DFT results

compound; symmetry; system; theory; remark; result; measured
aluminum niobate; F4̄3m; at 6 gigapascals; DFT-r2SCAN; -; atomic volume 22.4 Å³ per atom; -
Ir₂CoNiGe₈; I4/mmm; -; DFT (LDA); doubtful: it includes the strain energy of another functional's geometry; E_f -0.24 eV per atom; -
CuSn₂; C2/m; -; DFT (LDA); -; atomic volume 20.0 Å³ per atom; -
BeZn₂S₃; Imm2; at 9 gigapascals; DFT-r2SCAN; -; "maximum distance from Be to its first-shell neighbors 2.094 angstrom; ΔV/V -8.532 %"; -
VIrRh; P6₃/mmc; -; SevenNet-0 (machine-learned potential); -; bulk modulus 259 GPa; -
Na₄H₂O₂BrCl; Pm; -; DFT-r2SCAN; -; atomic volume 15.9 Å³ per atom; -
Mn₂RhB₂; Cmmm; -; DFT-PBEsol; without LO-TO splitting; highest phonon wavenumber at q = 0 (without LO–TO splitting) 784 1/cm; -
C15 TaV2; Fd-3m; -; PBEsol+DMFT; -; "largest long-lived d-shell local moment in the paramagnetic state 0.234 μ_B; instantaneous d-shell moment (maximum over sites) 1.871 μ_B; quasiparticle mass enhancement 1.166"; -
Si₂STe₂Se; Cm; -; vdW-DF2; doubtful; directionally averaged hole effective mass (harmonic mean) 1.414 m_e; -
Ru2Cu; I4/mmm; on the lattice of Ru2Pt; WC; -; "electronic DOS in a window of about ±0.2 eV centered on the Fermi energy 0.927 states/eV per atom; average band velocity magnitude at E_F 4.722 10⁵ m/s"; -
Sr2YAgS4; P2/m; -; r²SCAN+SOC; -; m_e* 0.50 m_e; -
cubic perovskite strontium ferrate(IV); Pm3̄m; +1.5% strain applied along the [001] axis; DFT-r2SCAN; -; "calculated density 5.633 g/cm3; avg. NN distance r_NN 2.071 angstrom; shortest Fe–neighbor distance in the first coordination shell 1.906 angstrom; maximum distance from Fe to its first-shell neighbors 1.942 angstrom; avg. transverse strain ε_T -0.418 %"; unstrained SrFeO3 (perovskite, Pm-3m): density = 5.488 g/cm³ (from unit-cell volume)
GeSc₂Te₄; R3̄m; -; r²SCAN+rVV10; -; theoretical direct gap E_g,dir 1.157 eV; -
calcium oxide; -; +1.5% strain applied along the [110] axis; DD-RSH-CAM; -; theoretical direct gap E_g,dir 7.353 eV; unstrained CaO (NaCl type, Fm-3m): smallest direct gap = 6.88 eV (single crystal, 2 K, direct gap at X point)
HfVCSi; Pmn2₁; constrained to the HfTiCSi lattice; HSE12s; -; theoretical electronic band gap 0.00 eV; -
LiAlSnS₄; I4̄; -; DFT-r2SCAN; -; E_f -1.04 eV per atom; -